DFT results

compound	space group	case	theory	remark	result
Mo₃VSe₈	P6̄m2	neutral Mo monovacancy (v_Mo) (site 1 of 2), calculated in a cell of 36 atoms	rVV10	-	N(E) within ~0.4 eV of E_F 0.439 states/eV per atom; spin polarization near E_F -9.46 %; highest spin moment of any atom 0.933 μ_B
Pt₂Au(110) surface	I4/mmm	9.9 Å thick	r2SCAN+SOC	-	N(E) within ~0.2 eV of E_F 1.163 states/eV per atom
ordered Rb₀.₈K₀.₂F	I4/mmm	-	HISS+SOC	-	theoretical electronic band gap 8.60 eV
NbMnIrAl(110) surface	F4̄3m	8.6 Å thick	hybrid DFT (HSE06)	-	magnetic moment per atom 0.50 μB/atom
Bi5SbS3Te6	-	As substituting for Te (site 2 of 6) in a sheet, 1 in 12	DFT (r2SCAN)	doubtful: the cells may differ in a second way, such as a distortion that only some of them made, so their differences needn't come from the stated change	substitutional energy 1.09 eV
Hf₂Zr₃Rh₃(100) surface	Immm	8.5 Å thick	hybrid DFT (HSE06)	-	theoretical electronic band gap 0.00 eV
At	-	Te on a lattice site (Te_At) in a sheet, 1 out of 32	DFT-LDA	-	ionisation energy 6.05 eV
AgIn₅S₄Se₄	P4̄2m	neutral S antisite on the Se site (S_Se), 28-atom supercell, referenced to the pure elements	PET-OMat-S (machine-learned potential)	-	E_form -0.02 eV